DFT results

DFT (r2SCAN) predicts that Ca11Si9As16 in P1 has an electron effective mass along an axis tilted 14 degrees from [110] of 0.44 mₑ, an electron effective mass at 20° from the a axis of 0.77 mₑ and a m_e* at 4° from the ab-plane normal of 2.0 mₑ.
r2SCAN+rVV10 predicts that RbGeP in Cm has a m_e* at 12° from the ab-plane normal of 0.39 mₑ, an electron effective mass at 12° from the a axis of 0.57 mₑ and an electron mass parallel to the b-axis of 0.76 mₑ.
DFT (r2SCAN) gives Cs2BaNb2O7 in C2/m an electron m* (∥ a) of 0.46 mₑ and an electron mass parallel to the b-axis of 0.62 mₑ.
r2SCAN+rVV10 predicts that C22H24CuN4O4 in P-1 has an electron effective mass at 3° from the a axis of 48 mₑ.